We ran one-shot HSE06 on r²SCAN+rVV10 orbitals and geometries on a free-standing (110) film of 8 cation layers cut from polar orthorhombic (Pca21) Hf0.5Zr0.5O2 (polar axis c, Hf and Zr in alternate planes, with 1 H2O taken up on each face per 37 Å² cell) (remark: not checked against measurements) and found that its energy measured from the monoclinic (P21/c) bulk and a reservoir of free H2O at 0 K is 268.8 meV per cation and its bulk energy of the parent phase with respect to monoclinic P21/c bulk is 66.7 meV per cation.

We ran one-shot HSE06 on r²SCAN+rVV10 orbitals and geometries on a vacuum-separated HfO2 (101) slab containing 2 cation planes and constructed from the tetragonal structure (space group P42/nmc) (indexing cell 3.6 Å × 3.6 Å × 5.2 Å, H2O uptake of 4 per 45 Å² per side) (remark: not checked against measurements; it may have no barrier to the lower form; only metastable) and found that its energy measured from the monoclinic (P21/c) bulk and a reservoir of free H2O at 0 K is 8.0 meV per cation.

When a vacuum-separated ZrO2 (112) slab containing 8 cation planes and constructed from the tetragonal structure (space group P42/nmc) (indexing cell 3.6 Å × 3.6 Å × 5.2 Å, H2O uptake of 3 per 37 Å² per side) is calculated with r²SCAN+rVV10 (remark: not checked against measurements; it may have no barrier to the lower form; only metastable), the energy measured from the monoclinic (P21/c) bulk and a reservoir of free H2O at 0 K is 8.2 meV per cation and the relative energy (vs. this slab's lowest-energy structure found) is 64 meV per cation.